tetragonal BaPd2PAs (P4/mmm), ε_biax = +1% in the (001) plane by PBEsol => volume per atom 21.0 Å3/atom
orthorhombic HfGeSi2O8 (Cmm2) by SevenNet-0+D3(BJ) (machine-learned potential) (remark: without LO-TO splitting) => highest-frequency Γ mode without LO–TO splitting 895 cm^-1